First-principles data

DFT (r2SCAN) predicts that SnSr2O4 (P4_2/ncm) (+1% uniaxial strain along [001]) has an atomic volume of 15 Å^3/atom.

r²SCAN+D3(BJ) gives Ge2S3H2 (R-3) (at 1.5 GPa) an atomic volume of 19 Å^3/atom.